Computed values

LAK on r2SCAN geometries gives an In atom (neighbours O at 2.09, 2.11, 2.12, 2.17 and 2.22 Å; nearest metal In at 3.11 Å; 2.29 Å from the defect) at an O vacancy (charge +1; the missing O was bonded to 2 In and 1 Ga; nearest metals Ga at 1.8 Å, In at 2.3 Å, In at 2.4 Å, Ga at 3.2 Å and In at 3.4 Å) in low-density a-InGaZnO$_{4}$ (ρ = 5.24 g/cm³) (remark: a learned potential made the glass; this form is never the stable one in HSE06) a s-orbital spin population in the atom's PAW sphere of 0.002 electrons, a p component of the local spin magnetization in the PAW sphere of 0.001 electrons and a d-orbital spin population in the atom's PAW sphere of 0.004 electrons.